Calculated properties

* the reaction Ir(CH2CHCHCH2)Cp(g) + 47/4 O2(g) → Ir(s) + 9 CO2(g) + 11/2 H2O(g): rev-vdW-DF2 (remark: this method missed its lab check, putting depositions too far uphill) electronic reaction energy -50.55 eV, reaction free energy with each gas at 1 bar (200 °C) -51.13 eV, reaction free energy with each gas at 1 bar (300 °C) -51.33 eV, reaction free energy with each gas at 1 bar (400 °C) -51.53 eV
* amorphous SiO2 with 4.1 OH per nm², reaction O-H* + (O)2AlMe* → (O)3Al* + CH4 (later ligand exchange; following O-H* + AlMe3 → O-AlMe2* + CH4 and then O-H* + O-AlMe2* → (O)2AlMe* + CH4; the grafted Al is bonded to two O and one OH of the surface), 1.45 nm² cell: transition-state theory on HSE06-D3(BJ)//r²SCAN+rVV10 (remark: r2SCAN+rVV10 missed its lab check on barriers; one patch of a glass that a learned potential made) log10 of the rate constant of crossing the barrier in s⁻¹ (100 °C) -0.4, log10 of the rate constant of crossing the barrier in s⁻¹ (200 °C) 2.3, log10 of the rate constant of crossing the barrier in s⁻¹ (300 °C) 4.0, log10 of the rate constant of crossing the barrier in s⁻¹ (400 °C) 5.3
* gaseous CH2FCH=CH2⁻, doublet, in loosely held pieces, anion of: 3-fluoropropene: ωB97X-D3(BJ) (remark: the ion is at best metastable) zero-point energy 1.817 eV
* reaction NiBr(NH2)(g) → NiBr(g) + NH2(g): ωB97M-V//ωB97X-D3(BJ) (remark: not checked against measurements) bond dissociation energy at 0 K 2.94 eV